Calculated properties

| Crystal | Symmetry | Theory | Bulk elastic modulus [GPa] |
|---|---|---|---|
| N6VW5 | P-6m2 | DFT-PBEsol | 395 |
| Ag2CuPt3 | P-3m1 | hybrid DFT (HSE06) | 182 |
| rutile WO2 | P42/mnm | DFT-PBEsol | 313 |
| CNTi3W | Amm2 | PET-MAD-S 1.6 (machine-learned potential) | 230 |
| Ba2Nb2O7 | C2/m | DFT-PBEsol | 53 |
| AuPtSr2 | P4/mmm | hybrid DFT (HSE06) | 45 |
| La2AlSn | Amm2 | DFT-PBEsol | 55 |
| Ga5HfSc2 | I4mm | DFT-PBEsol | 97 |
| CCdSc3 | Pm-3m | DFT-PBEsol | 100 |
| CoNi7 | Fm-3m | HISS | 7 |
| Pt3RuSr8 | Pm-3m | HISS | 34 |
| AgIrPt2 | Pmmm | MACE-MPA-0 (machine-learned potential) | 191 |